Calculations on the P63mc phase of ZnO incorporating 1.2×10²¹ Tl atoms per cm³ in place of 2.78% of its Zn atoms (periodic array of neutral dopants, at the undoped r2SCAN lattice, no spin-orbit coupling) with HSE06 on r2SCAN geometries (remark: not checked against measurements; its carriers are neither clearly free nor bound) yield a computed ε̄_s(maj) − EV of the in-gap Tl s level, majority spin of 2.22 eV, a computed minimum energy of the majority-spin Tl s impurity band in the band gap, measured from the valence-band edge of 2.22 eV, a computed majority-spin Tl s gap-level top, E − E_VBM of 2.22 eV, an occupation of the majority-spin Tl s level in the band gap of 100 % and a Tl character of the majority-spin Tl s level in the band gap of 35 %.